* a-InGaZnO4 cooled at a rate of 3 × 10¹² K/s, Zn atom (bonded to 4 O; 2.17 Å from the defect) at an O vacancy (charge +2; the missing O was bonded to 1 In, 1 Ga and 1 Zn; nearest metals Zn at 2.2 Å, Ga at 2.5 Å, In at 2.7 Å, Ga at 3.2 Å and In at 3.4 Å): HSE06 on r2SCAN geometries (remark: such values missed their lab check; a learned potential made the glass) C_Q (e²qQ/h) of ⁶⁷Zn 42.2 MHz